1. orthorhombic InGaS2Se (Cmc21, #36), nanosheet, layer number N = 1: SCAN+rVV10 (remark: doubtful: it includes the strain energy of another functional's geometry) formation energy -0.7 eV per atom
2. (11-20) hexagonal Ba2TlPCl2 surface (P-6m2, #187), film 8.9 angstroms in thickness: LDA calculated band gap 0.4 eV
3. Ta3MoS7Se (R3m): OFR2 density of states within about 0.4 eV of the Fermi level 0.521 states/eV per atom
4. 4Hc-TaSe2, substitutional Ti impurity at the Ta site (site 1 of 2), sublattice concentration 1/16: LDA (remark: doubtful: the cells may differ in a second way, such as a distortion that only some of them made, so their differences needn't come from the stated change) density of states within about 0.4 eV of the Fermi level 0.650 states/eV per atom
5. BaZn, thin (110)-oriented layer, ≈11 Å thick, Ba → La substitution at the outermost Ba sites: optB88-vdW calculated band gap 0.0 eV
6. orthorhombic AgCu2PS4 (Pmn21, #31), substitutional Fe impurity at the P site, sublattice concentration 1/4: PBEsol net spin moment of the cell 3 μB, largest spin moment on one atom 2.306 μB
7. TiCoPtGa, thin (100)-oriented layer, ≈10 Å thick, Ga → In substitution at the outermost Ga sites: HSE06 density of states within about 0.2 eV of the Fermi level 0.473 states/eV per atom
8. B2 WMo (Pm-3m), V substituting for W, 1 in 16: HSE06 density of states within about 0.4 eV of the Fermi level 0.372 states/eV per atom
9. K5H3F2 (C2/m): r²SCAN mean electron effective mass 0.99 electron masses
10. (100) tetragonal Rh2InSn surface (I4/mmm, #139), film 6.5 angstroms in thickness: HSE06 density of states within about 0.2 eV of the Fermi level 0.463 states/eV per atom
11. (11-20) rhombohedral Cd4SnS3Te2 surface (R3m, #160), film 8.3 angstroms in thickness: PET-OMat-S (machine-learned potential) (remark: doubtful: the cells may differ in a second way, such as a distortion that only some of them made, so their differences needn't come from the stated change) surface energy 0.0 J/m²
12. ZrTa5Mo6 (C2/m), neutral Mo vacancy (14-fold site), 24-atom cell: optB88-vdW density of states within about 0.4 eV of the Fermi level 0.963 states/eV per atom